Simulation summary

* Be/Ge co-doped rocksalt AlN with 8.33% Be and 8.33% Ge on the cation sites, unstressed, disorder represented by a single Al₄₀Be₄Ge₄N₄₈ quasirandom cell: r²SCAN+rVV10 effective coordination number of Al 6.0, mean bond length of Al 2.015 Å, effective coordination number of Ge 5.9, mean bond length of Ge 1.996 Å, effective coordination number of Be 3.4, mean bond length of Be 1.819 Å
* VN (space group Fm-3m), in tension along [100], other stresses relaxed: RPBE (remark: in r2SCAN the structure is unstable, or nearly so, even before it's strained) true tensile stress (at 1% tensile strain) 4.69 GPa, true tensile stress (at 2.5% tensile strain) 10.7 GPa, true tensile stress (at 5% tensile strain) 18.2 GPa, true tensile stress (at 7.5% tensile strain) 22.9 GPa, true tensile stress (at 10% tensile strain) 25.5 GPa, true tensile stress (at 12.5% tensile strain) 26.7 GPa
* Ge(100)-(2×1) with each dimer capped by two Cl, one per atom, plus 12.5 adsorbed O per nm², cell area 1.28 nm²: r²SCAN+rVV10 (remark: a rebuilt layer, which a real surface needn't reach) number of broken back bonds in the cell 18
* CoAl (cobalt aluminide) (space group Pm3̄m, no. 221), chemical (antisite) disorder, long-range order parameter S = 0.51 (S = 1 fully ordered, S = 0 fully random), ferromagnetic starting moments: DFT-PBEsol (remark: a cell changed shape, which a film might not allow) typical distance from Al to the nearest Al 2.57 Å, typical distance from Al to the nearest Co 2.38 Å, typical distance from Co to the nearest Co 2.47 Å
* clean Si(111)-2×2 with adatoms, band of the Si-H stretch of SiH bonded to two Cl and Si (one mode per cell) at the reacting site after the step SiH2Cl2(g) → SiHCl2* + H* (at an adatom and the nearest rest atom (bare Si and bare Si)), 1.5 nm² cell: r²SCAN+rVV10 (remark: the product may have lower forms) harmonic wavenumber 2225 cm-1, anharmonic wavenumber (Morse estimate) 2146 cm-1, harmonic wavenumber with D in place of H 1602 cm-1
* wurtzite GaN (space group P63mc), Ca on Ga's site next to interstitial Li, in its lowest form at each charge: DFT (r2SCAN) (remark: not checked against measurements) relaxation volume (charge +1, Fermi level at the valence band top) 14.8 Å³, relaxation volume (charge +1, Fermi level at the conduction band bottom) 20.5 Å³, slope of the formation energy with tensile biaxial strain in the (001) plane (charge +1, Fermi level at the valence band top) -357 meV/%, slope of the formation energy with tensile strain under uniaxial stress along [100] (charge +1, Fermi level at the valence band top, minimum over orientations) -128 meV/%, slope of the formation energy with tensile strain under uniaxial stress along [100] (charge +1, Fermi level at the valence band top, maximum over orientations) -105 meV/%
* interstitial H in amorphous InGaZnO4 of low density (5.53 g/cm³), 168-atom sample no. 2: HISS + transition-state theory with r²SCAN prefactors (remark: a learned potential made the glass; the activation energy is too high, to judge by measurements) log10 of the defect's diffusivity in cm²/s (charge +1, at 100 °C) -18.1, log10 of the defect's diffusivity in cm²/s (charge +1, at 200 °C) -14.5, log10 of the defect's diffusivity in cm²/s (charge +1, at 300 °C) -12.3, log10 of the defect's diffusivity in cm²/s (charge +1, at 400 °C) -10.7
* a free-standing (011) film of 3 cation layers cut from antipolar orthorhombic (Pbca) Hf0.5Zr0.5O2, indexed on a 10.0 × 5.2 × 5.1 Å cell, Hf and Zr in alternate planes, bare: r²SCAN on r²SCAN+rVV10 geometries (remark: not checked against measurements; the film left that phase as it relaxed, and what it became depends on the search) magnitude of the difference between its faces' vacuum levels 0.02 eV
* arsenic-doped ZnSe (F-43m) with a dopant concentration of 6.9×10²⁰ atoms/cm³ (3.12% of the selenium replaced), non-SOC calculation, ordered array of neutral impurities, host at its undoped r2SCAN lattice constants: LAK on r²SCAN geometries (remark: the same calculation in HSE06 missed its lab check) rise of the absorption edge (undoped host with as many holes in rigid bands) 0.270 eV, optical effective mass (undoped host with as many holes in rigid bands) 0.718 m_e, unscreened plasma energy (undoped host with as many holes in rigid bands) 1.15 eV
* reaction Mo(PF₃)₆(g) + O₂(g) → Mo(s) + 2 POF₃(g) + 4 PF₃(g): ωB97M-V with measured sublimation enthalpies (remark: this method missed its lab check) reaction enthalpy at 298 K -3.55 eV
* a shorted capacitor of polar (Pca21) HfO2 (001) between Cr(110) electrodes, 8 cation planes thick, bcc Cr strained to fit the film, abrupt single-domain model, polarization counted from cubic fluorite: LDA on r²SCAN+rVV10 geometries (remark: the same calculation in r2SCAN+rVV10 missed its lab check; the electrode is strained by up to 5.4%; sensitive to spin; includes any change in the interface's bonding) change in the electron barrier on polarization switching (pointing away from the electrode minus toward it) -0.16 eV
* HfO₂/GaN(0001) interface with a nearby nitrogen vacancy, d = 1.5 Å from interface 1 into GaN, (0001) Ga-face of GaN abutting HfO₂, NN: 4 Ga: hybrid DFT (HSE06) (remark: one site in one model; a metastable level; this method missed its lab check) transition level above valence band of GaN (0/-1) 2.64 eV, transition level below conduction band of GaN (0/-1) 0.57 eV, transition level above valence band of amorphous HfO2 (0/-1) 3.71 eV, transition level below conduction band of amorphous HfO2 (0/-1) 1.85 eV
* lone Ru adatom at a step of Pd(100) whose edge runs along a close-packed row: DFT-PBEsol (remark: the adatom is metastable, as it's lower once it enters or rearranges the surface) distance to the nearest Pd atom (at the step's foot) 2.49 Å, Bader charge (at the step's foot) 0.34 e, magnitude of its Hirshfeld spin moment (at the step's foot) 2.30 μB
* gas-phase ligand exchange between NiCl₂ and SiH₂Cl₂ to form NiHCl and SiHCl₃: CCSD(T)//ωB97X-D3(BJ) (ωB97X-V for some structures) (remark: not checked against measurements; its basis overbinds saddles with such heavy atoms, so the barrier is probably too low) transition-state enthalpy at 298 K (relative to the separated reactants, triplet path, step 1 of 2) 17.6 kJ/mol
* the gas-phase ligand exchange WH3F3 + AlH3 → WH4F2 + AlH2F: ωB97X-D3(BJ) reaction entropy at 298 K and 1 bar 5.7 J/(mol K), zero-point contribution to the reaction enthalpy 9.8 kJ/mol
* O-site N with added H close to the a-HfO₂/a-In₃GaZn₂O₈ interface, a-In₃GaZn₂O₈ side of interface 1, d = 6.4 Å: hybrid DFT (HSE06) (remark: one site in one model; shallow levels aren't counted; the passivant doesn't stay bonded at the defect; includes a wider rearrangement of the stack; a more oxidized form may be more stable; its depth differs with its charge) stable charge with the Fermi level at the VBM of amorphous In3GaZn2O8 6 e
* an antiparallel bilayer of MgBr2 on SnSe2 midway between AbC AcB and AbC BaC stacking, sites lettered from the bottom, anions in capitals, strained to a common lattice: optB86b-vdW (remark: not checked against measurements; sensitive to the choice of valence shells) energy relative to AbC AcB stacking 13.24 meV per unit cell, interlayer spacing between the facing atomic planes 3.330 Å
* TaN (tantalum nitride) (space group P6̄m2, no. 187), Sb diffusing by the vacancy mechanism, occupying the Ta lattice site, associated with a missing Ta atom: DFT (r2SCAN) (remark: not checked against measurements; activation energies built on it missed their lab check) migration barrier (within the (001) plane) 3.88 eV, upper bound on the migration barrier (in all three dimensions) 4.31 eV, top of the highest hop in which the guest moves (above the lowest guest-vacancy pair) 1.70 eV
* theta-alumina, Hf dopant on an Al site paired with a N dopant on an O site (Hf_Al–N_O), charge -1, spin 1/2, on the Al site with 6 O at a mean 1.93 Å and the O site with 4 Al at a mean 1.93 Å, about Cs symmetry, nucleus: O with 3 Al at 1.78 to 1.83 Å, 3.2 Å from the atom with the most spin: DD-PBE0 on HSE06 geometries isotropic ¹⁷O hyperfine coupling a -106 MHz, axial ¹⁷O hyperfine coupling b (A∥ = a + 2b) -9.90 MHz, quadrupole coupling eQVzz/h of ¹⁷O 3.39 MHz, net spin on the atom (in its Voronoi cell) 0.082 electrons
* m-zirconia, Co dopant on a Zr site (Co_Zr), charge -2, spin 3/2, about C1 symmetry, nucleus: Zr with 7 O at 1.97 to 2.34 Å, 3.85 Å from the atom with the most spin: PBEsol on HSE06 geometries net spin on the atom (in its Voronoi cell) 0.008 electrons
* a-SiO₂ with 4.1 OH/nm², reaction O-H* + O-SiMe2Cl* → (O)2SiMe2* + HCl (later ligand exchange; following O-H* + SiMe2Cl2 → O-SiMe2Cl* + HCl; the grafted Si is bonded to one O of the surface), surface supercell of 1.45 nm²: r²SCAN+rVV10 (remark: not checked against measurements; one patch of a glass that a learned potential made) reaction energy (to the separated products) 0.57 eV, reaction energy (to the adsorbed products, before desorption) 0.26 eV, desorption energy of the gaseous product 0.31 eV
* SiF₃ adsorbed on Si-terminated PtSi(011) (axes b < a < c) precovered with 10.1 Si per nm², A = 1.58 nm²: rev-vdW-DF2 shortest bond from adsorbate Si to surface Si 2.33 Å, F-Si bond length within the adsorbate 1.60 Å
* HBr adsorbed on bare NiO(100), coverage 0.73 per nm², reacted: split into Br (on Ni) and H (on O), 1 Br-H bond opened: r²SCAN+rVV10 (remark: no Hubbard U) shortest bond from adsorbate Br to surface Ni 2.44 Å, shortest bond from adsorbate H to surface O 1.00 Å, shortest hydrogen bond (O-H···Br, from the surface's H to the acceptor) 2.15 Å
* antiferrodistortive strontium titanate, Os dopant on a Ti site (Os_Ti), N↑ − N↓ equivalent to 1 μB at q = +3 and 2 μB at q = +2: hybrid DFT (HSE06) (remark: depends on the cell's size; may include a distortion of the host itself; such values missed their lab check) relaxation energy (charge +3, from the geometry of charge +2) 0.83 eV, Huang Rhys factor (charge +3, from the geometry of charge +2) 16, effective phonon energy (charge +3, along the +3/+2 configuration coordinate) 42 meV, relaxation energy (charge +2, from the geometry of charge +3) 0.85 eV, Huang Rhys factor (charge +2, from the geometry of charge +3) 16, effective phonon energy (charge +2, along the +3/+2 configuration coordinate) 43 meV